| Crystal | Symmetry | System | Method | Remark | Result |
|---|---|---|---|---|---|
| reaction SeH(CF3)⁺(g) → SeH(g) + CF3⁺(g) | - | - | ωB97M-V//ωB97X-D3(BJ) | not checked against measurements | ΔE_diss(0 K) 1.69 eV |
| gaseous MoF5(SMe)⁻ | - | doublet, anion of: pentafluoro(methanethiolato)molybdenum | ωB97X-D3(BJ) | - | minimum Mo–F distance between central atom and ligand 1.877 angstrom; longest Mo–F distance from the central atom to a ligand 1.925 angstrom; R_Mo–S 2.349 angstrom; smallest ∠(F–Mo–F) 89 °; largest ∠F–Mo–F 178 °; minimum bond angle θ(F–Mo–S) 90 ° |
| the aqueous cleavage of the Si-C bond of Si(OH)2F-CH3 (a cluster model of a low-k organosilicate) by water | - | 3 further explicit waters, in pure water, an alternative to the lowest path found, associative path | PBE0-D3(BJ)/SMD//B3LYP-D4 | this method missed its lab check | Gibbs energy of activation at 25 °C taken as the largest increase from the reactants or any preceding minimum 177.8 kJ mol⁻¹ |
| Sr-doped monoclinic HfO2 (P21/c) with Sr on 3.12% of cation sites and charge-compensating vacancies on 1.56% of O sites | - | Hf31SrO63 SQS supercell, one configuration, matched to the polar phase's (001) plane at +2% biaxial strain, own lowest-energy orientation | DFT (r2SCAN) | not checked against measurements | shortest pseudocubic lattice parameter 5.136 angstrom; intermediate pseudocubic lattice parameter 5.143 angstrom; largest pseudocubic lattice parameter 5.364 angstrom |
| Pb⁺ + Br⁻ ion-pair channel in gas-phase electron–PbBr collisions | - | - | ωB97M-V//ωB97X-D3(BJ) | not checked against measurements | thermochemical threshold at 0 K 6.45 eV |
| Si(100)-(2×1), with one F on each dimer atom | - | etch step F2(g) → F (on a further Si) + F (on its neighbour Si and a further Si), with the surface's Si-Si parted (the first reaction of F2 near the Ge-Si back bond of (*Si)2GeF2; once the site has reacted with 1 F2; Ge in place of the reacting Si atom), 1.18 nm² cell | r2SCAN+rVV10 | this method missed its lab check on barriers; another bond may react more easily; the saddle may be that of another motion | E(TS) − E(adsorbed state) 0.03 eV; transition state energy with respect to the separated reactants -0.15 eV; reverse activation energy 5.53 eV; effective barrier, defined as the largest rise from any state to a later state 0.03 eV |
| the gas-phase reaction InBr3(NMe3) → InBr3 + NMe3 | - | - | ωB97M-V//PBE0-D3(BJ) | this method missed its lab check | bond dissociation enthalpy at 298 K 143.0 kJ mol⁻¹; ΔG (298 K, 1 bar) 92 kJ mol⁻¹; ΔG (500 K, 1 bar) 56 kJ mol⁻¹; ΔG (700 K, 1 bar) 20 kJ mol⁻¹ |
| 4H-SiC | - | Fe_Si center, 4H polytype, charge -1, spin 5/2, on the hexagonal site of Si, about C3v symmetry, nucleus: C with 4 Si at 1.87 to 1.89 Å, 4.77 Å from the atom with the most spin, mean of 6 alike | r2SCAN on HSE06 geometries | in a test radical the isotropic part was over 25% off the all-electron value | carbon-13 contact hyperfine coupling 2.30 MHz; dipolar part of the ¹³C hyperfine interaction, (A∥ − A_iso)/2 0.53 MHz |
| 1,3-cyclohexadiene adsorbed on Rh(211) | - | 1.78 nm² cell, chd: 1,3-cyclohexadiene | rev-vdW-DF2 | - | work function for an areal density of 0.6 adsorbates per nm² 4.63 eV; Bader net charge per adsorbed species (mean) at 0.6/nm² -0.03 e; work function for an areal density of 1.1 adsorbates per nm² 4.32 eV; Bader net charge per adsorbed species (mean) at 1.1/nm² -0.08 e; work function for an areal density of 1.7 adsorbates per nm² 4.05 eV; Bader net charge per adsorbed species (mean) at 1.7/nm² -0.12 e |
| MgO | Fm-3m | interstitial Pt | hybrid DFT (HSE06) | a lower state may be missing; a charge may not be stable; this method missed its lab check on levels | zero-phonon transition energy for electron capture by the q = +1 defect 3.83 eV; Franck–Condon relaxation energy on electron trapping by the +1 charge state 1.48 eV; mean energy of the phonons coupled to electron capture by a center of charge +1 65 meV; lower-bound estimate of the Huang–Rhys parameter S for electron trapping in charge state +1 22.6; classical electron capture barrier for charge state +1 0.93 eV; emission peak energy for radiative electron capture in charge state +1 2.35 eV |
| rhombohedral BaTiO3 | - | C_Ti center | DD-RSH-CAM | - | nearest-neighbour distance d_NN of C (neighbour: O), charge +4 1.27 angstrom; off-center distance of the C dopant, charge state +4 0.91 angstrom; nearest-neighbour distance d_NN of C (neighbour: O), charge +3 1.27 angstrom; off-center distance of the C dopant, charge state +3 0.86 angstrom; nearest-neighbour distance d_NN of C (neighbour: O), charge 0 1.27 angstrom; off-center distance of the C dopant, charge state 0 0.98 angstrom |
| InGaZnO4 (amorphous) | - | O atom (bonded to 1 In, 1 Ga and 1 Zn at 1.89 to 2.02 Å), non-defective cell, melt-quench realization 7 | LAK on r2SCAN geometries | such values missed their lab check; a learned potential made the glass | ¹⁷O NMR quadrupolar coupling parameter C_Q 4.50 MHz |